When In4NPAs2 (R3m) (-3% uniaxial strain along [0001]) is calculated with DFT-PBE, the volume is 24.9 Å³ per atom. We ran DFT-PBEsol on an ultrathin sheet of Al₂H₈Mg and found that its electron affinity is 3.26 eV. When ScZn2 (I4/mmm) is calculated with DFT-PBEsol, the volume is 16.4 Å³ per atom. We ran PET-OMat-S (machine-learned potential) on CdMg2CuO4 (Pm) (remark: without LO-TO splitting) and found that its highest zone-center phonon frequency is 580 cm⁻¹. We ran DFT-PBE on chalcopyrite CuInSe₂ (uniaxial strain ∥ [110]: +0.75%) and found that its lattice constant a is 5.895 Å, its lattice constant c is 11.76 Å, its density is 5.466 g/cm³, its mean distance to the nearest neighbour is 2.501 Å, its shortest distance from Se to its first shell of neighbours is 2.449 Å and its longest distance from Se to its first shell of neighbours is 2.662 Å. In the lab, unstrained CuInSe2 (chalcopyrite, I-42d) shows a = 5.785, c = 11.56 Å (298 K) and a density of 5.77 g/cm³. When CrLaO₃ (Pm3̄m, #221) is calculated with DFT-PBEsol (remark: not the ground state), the largest spin moment on one atom is 2.515 μB. As measured, CrLaO3 (perovskite, Pnma) has an ordered moment of 2.8 μB (for Cr). When ordered Sn₀.₁₂₅Ge₀.₈₇₅ (P4̄3m, #215) is calculated with MACE-MPA-0 (machine-learned potential), the volume is 24.7 Å³ per atom. We ran DFT-PBEsol on ordered Sn₀.₅Ge₀.₁₂₅Si₀.₃₇₅ (R3m, #160) (+1% (0001) biaxial strain) and found that its volume is 27.6 Å³ per atom.